First-principles data

r²SCAN gives La₃Cu₃In (space group Cmcm, no. 63) (species: H2) an exothermicity of the H₂ uptake reaction of 2.10 eV per molecule and a first-step H₂ uptake by mass of 0.14 %.
r²SCAN gives Lu2PtSi2 (space group C2/m) (species: H2) an exothermicity of the H₂ uptake reaction of 0.99 eV per molecule and a first-step H₂ uptake by mass of 0.11 %.